According to r²SCAN+rVV10, a 6-atom Al cluster on the bare TaC(100) surface (lowest-energy 2D structure, lying flat) has a shortest Al-Al bond length in the cluster of 2.86 Å, a nearest-neighbor distance to a surface C atom of 2.02 Å, a total Bader charge of the cluster of 3.63 e, a sum of the Hirshfeld spin moments of the cluster atoms of 0.0 μB and an adhesion energy relative to the free cluster frozen in its supported geometry (positive = bound) of 12.12 eV.